ordered NbTe0.5Se1.5 in #156 by r²SCAN+rVV10 → computed energy gap 0.00 eV
intermetallic BaMg5 in #216 by DFT (r2SCAN) → interband contribution to ε_2 at 0.5 eV 103, interband contribution to ε_2 at 0.75 eV 43, interband contribution to ε_2 at 1 eV 58, interband contribution to ε_2 at 1.25 eV 39, interband contribution to ε_2 at 1.5 eV 28, interband contribution to ε_2 at 2 eV 12
ordered LaZn2In0.5Ga1.5 in #115 by DFT (r2SCAN) → n(Ga 4p) per atom summed over filled states 2.8, occupied Ga 4p band centre relative to E_F -2.54 eV
Ag2HgGeTe2Se2 in #5 by r²SCAN+rVV10 shifted to the HSE06 gap → computed blueshift of the absorption onset from the bandgap 0.06 eV, direct optical absorption onset E_onset at 10 μm⁻¹ 1.46 eV, absorption coefficient at 589 nm from direct transitions 22 per μm, ideal solar cell efficiency η (thickness L = 0.5 μm, direct absorption) 17.3 %